Calculated properties

Q: What does r²SCAN+rVV10 give for Fe substituting for Mo in La2MoO5 (I4/m) (1 in 4)?
A: The substitutional energy is 1.74 eV.

Task: estimate the AM05 result for a Cd-on-Zn substitution in tetragonal Zn4RuSc2 (P4/nmm, tetragonal) (1 in 16) (remark: doubtful: it includes the strain energy of another functional's geometry).
Answer: substitutional energy 0.49 eV

Q: What does r²SCAN+D3(BJ)-ATM give for I substituting for Se (next to 3 Cu and 1 Hf) in Cu2HfSe2Te (P-1) (1 in 8)?
A: The substitutional energy is 1.04 eV.

Q: What does r²SCAN+D3(BJ)-ATM give for a Se-on-I substitution (site 2 of 3) in orthorhombic ordered TiBr0.5I2.5 (Amm2, orthorhombic) (1 in 20) (remark: doubtful: it includes the strain energy of another functional's geometry)?
A: The substitutional energy is 0.21 eV.